Calculated properties

HSE06 gives Cr3Rb2CsSe6 (space group Cm, no. 8) a bulk modulus of 46 GPa.

MACE-MPA-0+D3(BJ) (machine-learned potential) predicts that Zn2CdBeS4 (space group Cm, no. 8) has a bulk modulus of 76 GPa.

MACE-MPA-0 (machine-learned potential) gives Cu2ZrSTe2 (space group C2/m) a bulk modulus of 37 GPa.

PET-MAD-S 1.6 (machine-learned potential) predicts that K2RbFrBr3Cl (space group Pm, no. 6) has a bulk modulus of 13 GPa.

HSE06 predicts that ScPtAu (space group I4mm) has a bulk modulus of 141 GPa.

rVV10 predicts that Mn2GeI6 (space group P-31m, no. 162) (remark: not the ground state) has a bulk modulus of 21 GPa.

rVV10 predicts that GaCrSe3 (space group Cmc2_1, no. 36) has a bulk modulus of 41 GPa.

PBEsol gives Rh4Cu (space group R-3m) a bulk modulus of 265 GPa.

PBEsol predicts that Pd2La3Si2N3 (space group I4/mmm, no. 139) has a bulk modulus of 143 GPa.

MACE-MPA-0 (machine-learned potential) predicts that Ir4RuSc6 (space group Immm, no. 71) has a bulk modulus of 139 GPa.

PET-OMAD-S (machine-learned potential) predicts that Y4Ag2InGa (space group R-3m) has a bulk modulus of 65 GPa.

PBEsol predicts that RuLiO3 (space group R-3c, no. 167) has a bulk modulus of 180 GPa.